Task: estimate the DFT (LDA) result for As substituting for Se (site 1 of 3) in In4Se3S in P3m1 (1 in 12) (remark: doubtful: it includes the strain energy of another functional's geometry).
Answer: energy of substitution 1.5 eV

Q: What does DFT-PBE give for a (010) slab of lautite (CuAsS) (3.8 Å thick layer)?
A: The surface energy is 0.3 J/m^2.

Q: What does PET-MAD-S 1.6 (machine-learned potential) give for the rhombohedral InAlCTe (112̄0) surface in R3m (7.7 Å thick layer)?
A: The surface energy is 0.8 J/m^2.

Q: What does DFT (LDA) give for the orthorhombic ZrTiN (100) surface in Pmn2₁ (4.8 Å thick layer)?
A: The DOS near E_F (about ±0.2 eV) is 1.003 states/eV per atom.

Q: What does DFT-PBEsol give for the monoclinic PtPdSi₂ (010) surface in P2₁/m (3.6 Å thick layer) (remark: doubtful: it includes the strain energy of another functional's geometry)?
A: The surface energy is 1.6 J/m^2.

Task: estimate the HSE03 result for monoclinic ScGaYAlN₄ in Pm.
Answer: calculated maximum bandgap in the neighbourhood of the Fermi energy 2.757 eV and calculated E_gap (HOMO-LUMO) 2.757 eV

Task: estimate the LAK result for Cd substituting for Bi (3-fold site) in Bi2InGaO6 in R3 (1 in 6) (remark: doubtful: it includes the strain energy of another functional's geometry).
Answer: energy of substitution 0.0 eV

Task: estimate the HSE06@PBE result for the (100) surface of In2AlN3 in Cmc21 (5.1 Å film).
Answer: calculated E_g^dir 1.468 eV

Task: estimate the DFT-PBEsol result for the B20-type manganese monogermanide (001) surface (4.7 Å thick layer) (remark: doubtful).
Answer: DOS near E_F (about ±0.2 eV) 0.592 states/eV per atom

Q: What does DFT-r2SCAN give for I-site Se in orthorhombic potassium tetrafluoroiodate (KIF₄) in Fmmm (on 1 of 4 sublattice sites)?
A: The lattice parameter along the a axis is 8.769 Å, the b-axis lattice constant is 8.894 Å, the length of lattice vector c is 11.34 Å, the average bond length at the dopant site (4 nearest neighbors) is 1.916 Å and the volumetric strain based on volume per atom is -2.053 %.

Task: estimate the SevenNet-0 (machine-learned potential) result for rhombohedral ordered K₀.₅Li₀.₅Ta₀.₅Nb₀.₅O₃ in R3 (remark: doubtful: the cell and its end members may not have kept one structure).
Answer: energy of mixing ΔE_mix (reference states: KLiNb₂O₆ and KLiTa₂O₆, both in space group R3) 3.975 meV atom⁻¹

Task: estimate the SevenNet-0 (machine-learned potential) result for Al-site Ge in orthorhombic lead aluminate (PbAl₂O₄) in Ama2 (on 1 of 12 sublattice sites).
Answer: energy of substitution 3.8 eV

Task: estimate the SevenNet-l3i5 (machine-learned potential) result for a neutral vacant Mg site in rhombohedral InGaMgO₄ in R3m (28 atoms per supercell, pure elements as reference).
Answer: formation energy E_f 8.4 eV

Q: What does DFT-r2SCAN give for the tetragonal LaSiGeTaO₈ (100) surface in I4̄m2 (6.9 Å thick layer)?
A: The surface energy is 0.7 J/m^2.

Task: estimate the r²SCAN+SOC result for a neutral vacant Zr site in rhombohedral ordered Hf₀.₅Zr₀.₅C in R3̄m (28 atoms per supercell, pure elements as reference) (remark: doubtful: it includes the strain energy of another functional's geometry).
Answer: formation energy E_f 9.6 eV

Task: estimate the PET-OMat-S+D3(BJ) (machine-learned potential) result for the monoclinic ordered YGa₀.₅Al₀.₅N₂ (010) surface in Cm (5.2 Å thick layer).
Answer: surface energy 1.3 J/m^2

Task: estimate the DFT-PBE result for a freestanding sheet of ordered CdI₀.₂₅Br₁.₂₅Cl₀.₅ (remark: doubtful).
Answer: EA 4.0 eV

Q: What does DFT-PBE give for tetragonal ordered Hf₀.₅Ti₀.₅O₂ in P4̄2₁m?
A: The average volume per atom is 12 Å³ per atom.

Task: estimate the DFT-PBE result for Mn2Co2AlIn3 in Fmmm.
Answer: DOS near E_F (about ±0.4 eV) 0.972 states/eV per atom, spin polarization P close to the Fermi level -43.55 % and highest spin moment of any atom 3.139 μB

Q: What does DFT-r2SCAN give for the orthorhombic LiZrNbCu (010) surface in Pmm2 (19.5 Å thick layer)?
A: The DOS near E_F (about ±0.2 eV) is 0.840 states/eV per atom.

Task: estimate the MACE-MPA-0 (machine-learned potential) result for ZrNb2CN2 in Immm.
Answer: formation energy per atom -1.1 eV per atom

Task: estimate the vdW-DF-cx result for tetragonal HfNbCN in P4/mmm.
Answer: average volume per atom 11 Å³ per atom

Task: estimate the WC result for the (11-20) surface of AuNiPdSn in P3m1 (8.0 Å film) (remark: doubtful).
Answer: DOS near E_F (about ±0.2 eV) 0.535 states/eV per atom

Task: estimate the DFT-r2SCAN result for a neutral vacant Sb site (4-fold site) in tetragonal LaAgSb₂ in P4/nmm (supercell of 32 atoms).
Answer: avg. 1NN radial relaxation around the defect (+ outward, − inward) -0.214 Å and maximum host-atom displacement 0.215 Å

Q: What does HSE06@PBE give for Pb-site In (5-fold site) in lanarkite (Pb₂SO₅) (dopant: In, 12.5%) (remark: doubtful)?
A: The calculated maximum bandgap in the neighbourhood of the Fermi energy is 1.653 eV.

Q: What does PET-OMat-S (machine-learned potential) give for a freestanding sheet of monoclinic Ta₂PdS₆ in C2/m (number of layers: 1) (remark: doubtful: it includes the strain energy of another functional's geometry)?
A: The formation energy per atom is -0.9 eV per atom.

Task: estimate the DFT-PBE result for orthorhombic MgW in Cmmm.
Answer: DOS near E_F (about ±0.2 eV) 0.589 states/eV per atom

Q: What does DFT-PBE give for tetragonal CoNiGeSi in P4mm?
A: The mean Fermi velocity ⟨v_F⟩ is 3.559 10⁵ m/s.

Task: estimate the rSCAN result for the (010) surface of SnGeSb2Se2Te3 in Cm (5.9 Å film).
Answer: EA 3.7 eV

Task: estimate the DFT-r2SCAN result for the rock-salt magnesium telluride (001) surface (9.0 Å thick layer).
Answer: VBM depth below vacuum 5.3 eV

Q: What does DFT-PBEsol give for the (0001) surface of α-quartz GeO2 in P3121 (5.7 Å film)?
A: The EA is 6.1 eV.

Task: estimate the DFT-PBEsol result for a (101̄0) thin film of nickel ditelluride (NiTe₂) (about 10 Å thick, with iodine in place of the outermost tellurium).
Answer: DOS near E_F (about ±0.2 eV) 0.465 states/eV per atom